Simulation summary

r²SCAN run on rhombohedral CdBe4S3Se2 [R3m] finished: volume = 17.6 Å³ per atom
r²SCAN run on tetragonal PtPdSi (platinum palladium silicide) [I-4m2], (100) face, slab thickness = 10.1 Å finished: work function = 5.09 eV
PBE run on rhombohedral Bi (11-20), slab thickness = 11.5 Å finished: surface energy = 0.36 J/m² [observed: Bi (phase not stated): mean surface energy = 0.55 J/m² (523 K, approximate value)]
PBEsol run on triclinic TiSnSe4O12 [P-1] finished: mean distance from Ti to its 6 nearest neighbours = 1.947 Å